compound & symmetry & case & functional & remark & result & lab value \\
\hline
monoclinic Mg4SiS6 & No. 9 & - & r2SCAN+rVV10 & - & calculated bandgap 3.28 eV & - \\
tetragonal Sr16TiSn15O48 & No. 87 & - & DFT-HSE06 & - & calculated band gap including spin-orbit coupling 3.78 eV; density ρ 6.34 g/cm^3; decomposition energy ΔE_d (compound minus competing phases) 9 meV atom⁻¹ & - \\
scheelite-type calcium molybdate & No. 88 & (001) facet & the study of adsorption in HSE06 (starting from r2SCAN's structures) & - & hydrogen adsorption energy calculated with the HSE06 hybrid functional 0.45 eV & - \\
Fe5Sn & Cmmm & - & DFT-r2SCAN & - & formation enthalpy 0.05 eV atom⁻¹ & - \\
hexagonal TaN (tantalum nitride) & No. 189 & - & revTPSS & - & density ρ 14.30 g/cm^3; DOS(E_F) 0.09 per eV per atom & density 14.1 g/cm³ (hexagonal, directly measured, not X-ray density) \\
trigonal GdSiBr & No. 164 & - & DFT-HSE06 & - & calculated bandgap 0.00 eV & - \\
trigonal In2VTe4 & No. 164 & - & r2SCAN+rVV10 & the magnetic order is undecided & maximum local magnetic moment 2.60 Bohr magnetons; magnetisation μ_0M 0.15 T; ferromagnetic stabilization energy relative to the lowest competing magnetic order -1 meV per magnetic atom & - \\
orthorhombic Mg2Rh3Sn & No. 65 & - & DFT-r2SCAN & - & formation enthalpy -0.62 eV atom⁻¹ & - \\
rhombohedral MgCN2 (magnesium cyanamide) & No. 166 & (01-12) facet & r2SCAN+rVV10 & - & ionisation energy 5.66 eV & - \\
orthorhombic PbGeS2 & No. 26 & - & r2SCAN+rVV10 & - & net spin moment 0.00 μB per atom & - \\
triclinic Pd7Au4Hg & No. 2 & (001) facet & RPBE & - & work function φ 5.08 eV & - \\
hexagonal ThBe2 & No. 191 & - & r2SCAN+rVV10 & - & formation enthalpy 0.13 eV atom⁻¹ & - \\
tetragonal CrTaO4 (chromium tantalate) & No. 109 & - & DFT-r2SCAN & - & net spin moment 0.00 μB per atom & - \\
galena (lead sulfide) & - & - & r2SCAN+rVV10 & - & density ρ 7.56 g/cm^3; decomposition energy ΔE_d (compound minus competing phases) -355 meV atom⁻¹; E_coh 3.74 eV atom⁻¹ & density 7.5 g/cm³ (300 K), cohesive energy 570 kJ/mol (heats of formation) \\
K2NiF4-type strontium orthotitanate & - & - & derived from a search for surface states (r2SCAN) & - & surface-to-bulk band gap ratio (semilocal DFT) 96 % & - \\
tetragonal Bi2NiO6 & No. 136 & - & DFT-r2SCAN & - & cell volume per atom 12.5 Å³ per atom & - \\
CaCu5-type YFe5 & P6/mmm & - & DFT-r2SCAN & - & B_0 119 GPa & - \\
monoclinic Pd8Ge2As & No. 12 & (201) facet & DFT-r2SCAN & - & surface energy 1.24 J m⁻² & - \\
LiTl2Er2W4O16 & P1 & - & r2SCAN+U & - & B_0 111 GPa & - \\
tetragonal Sc3Ga2Ge3 & No. 108 & (110) facet & DFT-r2SCAN & - & surface energy 1.03 J m⁻² & - \\
tetragonal Gd2Zn & No. 139 & - & DFT-r2SCAN & - & maximum local magnetic moment 7.41 Bohr magnetons; magnetisation μ_0M 2.33 T; Fermi-level spin polarization magnitude 29 %; ferromagnetic stabilization energy relative to the lowest competing magnetic order 23 meV per magnetic atom & - \\
Sc2MgC & R-3m & - & DFT-r2SCAN & - & cell volume per atom 19.3 Å³ per atom & - \\
rhombohedral Ba8La15RhO32 & No. 166 & - & DFT-HSE06 & - & cell volume per atom 19.9 Å³ per atom & - \\
tetragonal TlLa4Te3 & No. 139 & (001) facet & DFT-r2SCAN & on the TlLa2Te side of (001), next to La and Tl & activation barrier E_a for H2(ads) dissociation calculated with the r2SCAN functional 0.77 eV; kinetic barrier to dissociative adsorption of H2 gas with the r2SCAN meta-GGA 0.595 eV; r²SCAN co-adsorption energy of adjacent H2 fragments 0.12 eV; E_TS for H2 dissociation in r2SCAN 0.59 eV & - \\
tetragonal Pr2MgGe2 & No. 127 & - & DFT-r2SCAN & 4f levels left out & calculated bandgap 0.00 eV & - \\
monoclinic CaGe3Se4 & No. 6 & - & G₀W₀@r2SCAN (with r2SCAN's spin-orbit coupling added) & - & calculated lowest direct energy gap at the G0W0 level including spin–orbit interaction 0.98 eV; calculated difference between the direct and fundamental band gaps (G0W0+SOC) 0.00 eV & - \\
orthorhombic NbCo47Ga16 & No. 42 & - & DFT-r2SCAN & - & net spin moment 1.22 μB per atom & - \\
orthorhombic InS & Pnnm & - & an optimally tuned hybrid (PBE-based) & - & tuned amount of Fock exchange in the short range 23.3 %; Wannier function spread (tuning orbital) 2.70 Å² & - \\
rhombohedral YBi16Sc15O48 & No. 146 & - & r2SCANh & - & net spin moment 0.00 μB per atom & - \\
monoclinic InAlO3 & No. 12 & - & DFT-r2SCAN & - & net spin moment 0.00 μB per atom & - \\
pyrochlore Y2Pt2O7 & - & - & r2SCAN+rVV10 & - & formation enthalpy -2.30 eV atom⁻¹ & - \\
Sr2CaWO6 & Pmmn & - & DFT-HSE06 & - & n-type Fermi surface complexity factor N_v*K* from HSE06 4.3; effective mass m* of electrons along the axis of smallest mass from the HSE06 hybrid functional 1.02 m0; largest principal electron effective mass (HSE06) 1.39 m0; smallest HSE06 direct gap between the first and second conduction bands near the band edge 0.00 eV; assured Fermi surface complexity factor for electrons from HSE06 2.5; assured HSE06 electron DOS effective mass 2.14 m0 & - \\